Calculated properties

δ′-Ti$_2$N | r²SCAN | calculated band gap 0.00 eV
Ba1 F6 Hf1 (R$\bar{3}$) | HSE | calculated band gap 9.74 eV